Calculated properties

Li2ZnGeS4 (Pmn21) by PET-OMAD-S (machine-learned potential) → formation energy -0.9 eV/atom
calcium metavanadate (CaV$_{2}$O$_{6}$) (C2/m) by PET-OMAD-S (machine-learned potential) → volume 15 Å³/atom
MgPbSe$_{6}$Sn$_{4}$ (C2/m) by MACE-MPA-0 (machine-learned potential) (remark: without LO-TO splitting) → highest zone-center phonon 167 cm-1
CuBC4N4 (P-43m) by HSE06+BSE → binding energy of the lowest direct exciton 1.621 eV, energy of the lowest bright exciton 3.367 eV, refractive index at 589 nm with excitons 1.925
Al$_{5}$B$_{2}$P$_{7}$ (R3m) by CHGNet 0.3.0 (machine-learned potential) → volume 18 Å³/atom
P$_{5}$Sb (Cm), -4.5% biaxial strain in the (001) plane by r2SCAN+rVV10 → calculated band gap 0.0 eV
trinickel aluminide (Ni$_{3}$Al) (Cmmm) by HSE03 (remark: doubtful) → mean Fermi velocity 3.609 10⁵ m/s
GaHfNbTi (P4mm) by PBEsol → bulk modulus 132 GPa
FeAl12 (Im-3) by SevenNet-l3i5 (machine-learned potential) → formation energy -0.1 eV/atom
Ge$_{3}$U (Pm$\bar{3}$m) by PBEsol → bulk modulus 127 GPa
ordered Mg$_{0.25}$Zn$_{0.75}$Po (P$\bar{4}$3m) by HISS → electron effective mass 0.06 m_e
RuPt4NiGe4 (Amm2) by PET-OMat-S (machine-learned potential) → volume 16 Å³/atom
C$_{24}$H$_{20}$ClNO$_{2}$S$_{2}$ (P$\bar{1}$) by rVV10 (remark: doubtful) → hole mass (harmonic mean over directions) 7.768 m_e
GeNi$_{3}$S$_{4}$ (Pmm2) by HISS → calculated band gap 0.0 eV
Cl$_{6}$CuNiRb$_{2}$ (P$\bar{3}$m1), +2% biaxial strain in the (0001) plane by PBEsol+SOC → largest spin moment on one atom 1.451 μB, largest orbital moment on one atom, in size 0.149 μB
Mo$_{4}$PtRh (F$\bar{4}$3m) by PET-OMat-S (machine-learned potential) (remark: without LO-TO splitting) → highest zone-center phonon 269 cm-1